We ran MS2 on ordered Cd0.6Hg0.4Se (space group I-4m2) and found that its calculated minimum direct band gap is 0.148 eV.